Simulation summary

With r²SCAN, we obtain for the spinel MgIn2S4 (110) surface (a half layer of S termination above a half layer of In, a half layer of S and MgInS2, from the bulk band edges) an electron affinity of 4.67 eV.

With r²SCAN+rVV10, we obtain for the orthorhombic ordered Mg0.75Hg0.25Se (010) surface (space group Pmn2_1, orthorhombic) (MgHgSe2 termination above Mg2Se2, from the bulk band edges) an electron affinity of 4.35 eV.

Calculations on the tetragonal CuInSnSe4 (001) surface (space group I-4, tetragonal) (a half layer of Sn termination above 2 Se, from the bulk band edges) with r²SCAN+rVV10 yield an electron affinity of 4.52 eV.

With r²SCAN, we obtain for the orthorhombic Gd2WO6 (001) surface (space group P2_12_12_1, orthorhombic) (O termination above O, O and W, from the bulk band edges) an ionization potential (IP) of 7.90 eV.